With r2SCAN+D3(BJ)-ATM, we obtain for CsMg₄SbBi₂ in P4/mmm a hole mass (harmonic mean over directions) of 0.754 m_e.
Calculations on ordered In₀.₇₅Al₀.₂₅P₀.₂₅As₀.₇₅ in R3m with PET-OMAD-S (machine-learned potential) yield a lowest optical phonon at the zone centre (negative if imaginary) of 35.97 cm⁻¹.